First-principles data

[ωB97M-V//r2SCAN+rVV10] hydroxylated (101) surface of α-cristobalite SiO2 with 4.9 single silanol groups nm⁻², etch step (*O)3SiF + HF(g) + NH3(g) → (*O)2SiF2 + *OH + NH3(g) (HF breaking the Si-O back bond, with NH3 as the proton's relay), 1.63 nm² cell (remark: r2SCAN+rVV10 missed its lab check on barriers): activation energy Ea, referenced to the adsorbed state = 1.07 eV, transition-state energy relative to the separated reactants = -0.37 eV, Ea,reverse relative to an intermediate = 0.42 eV